DFT results

SiO2 (space group P1), Ga-on-Si substitution (site 1 of 4), substituted fraction x = 1/8 by PBE => net magnetic moment of the simulation cell (spin only) 1 μB, largest on-site spin moment 0.198 μB